Calculations on Fe1 Ga12 Ni3 (Amm2, orthorhombic) with DFT (PBEsol) yield an electronic DOS in a window of about ±0.4 eV centered on the Fermi energy of 0.367 states/eV per atom and a ΔE_mix vs. P42/mnm NiGa3 and P42/mnm FeGa3 of -7.412 meV/atom.